Computed values

antipolar Pbca phase of HfO2 with Sc and P substituted on 3.12% and 3.12% of the cation sites, respectively, fully relaxed, single Hf30ScPO64 SQS; r²SCAN+rVV10; average AIM (Bader) charge of Sc: 2.13 e; average AIM (Bader) charge of Hf: 2.73 e; average AIM (Bader) charge of P: 3.82 e; average AIM (Bader) charge of O: -1.37 e
the aqueous cleavage of the Si-N bond of SiF3-NHSi(CH3)3 (a cluster model of SiCN) by water, 3 further explicit waters, in pure water, associative path; PBE0-D3(BJ)/SMD//B3LYP-D4 (remark: this method missed its lab check; no saddle was found, so a constrained structure stands in for it); Gibbs free energy change at 25 °C on going from the separated reactants to transition state 4 (breaking of the Si-N bond): 6.5 kJ mol⁻¹
second transition state in the aqueous cleavage of the Si-O bond of Si(CH3)F2-OSiH3 (a cluster model of a low-k organosilicate) by HF with H3O⁺, 3 further explicit waters, etchant at 1 mol/L, its parts already together, associative path; at this point: 2 H transfers; B3LYP-D4/C-PCM; d(Si–O) for the bond to the leaving group: 1.800 angstrom; imaginary-mode frequency νi (magnitude): 287 1/cm
bare β-Ga2O3(010), ordered monolayer of the phosphonic acid C6H7O3P (R-PO(OH)2 → RPO3H* + H*, R = phenyl, H* on a surface anion), 1.46 × 10¹⁴ molecules/cm², 1 per cell; rev-vdW-DF2 (remark: this kind of calculation missed its lab check; such changes were mostly too negative; protons moved, so the layer isn't quite the equation's product); work function shift relative to the uncoated surface, from the vacuum potential step in the absence of band bending: 0.68 eV
aqueous cleavage of the Ge-H bond of GeH2(GeH3)-H (a cluster model of germanium) by HF with H3O⁺, 3 more waters included explicitly, 1 mol dm⁻³ etchant with its components already associated, proceeds directly with no adduct; LC-ωPBE-D3(BJ)/SMD//B3LYP-D4 (remark: this method missed its lab check; the change with temperature is unreliable; ωB97M-V's barriers for Ge and SiGe are far above those from measured etch rates); log10 of the per-bond transition state theory rate in s⁻¹ at 80 °C with 1 M preformed etchant complex: -8.9
cubic perovskite SrTiO3, Au_{Ti}, using elemental reference phases for the atomic chemical potentials; r²SCAN with HSE06 band edges (remark: not checked against measurements); formation energy (EF = Eg/2): 11.21 eV; most stable charge state with the Fermi level at midgap: 1 e
gas-phase dissociation LaEt2(OH)⁺ (rearranged) → LaEt2⁺ + OH; ωB97M-V//ωB97X-D3(BJ) (remark: not checked against measurements); E_diss at 0 K: 3.45 eV
HCN adsorbate on the silicon-terminated (10-12) face of NbSi2 already covered by 3.9 additional silicon atoms per square nanometer, slab cell with a surface area of 1.53 nm²; RPBE//rev-vdW-DF2 (remark: the same calculation in rev-vdW-DF2 missed its lab check on clean surfaces; the search may have missed a lower arrangement of the layer); adsorption energy, with more negative values meaning stronger binding: -0.67 eV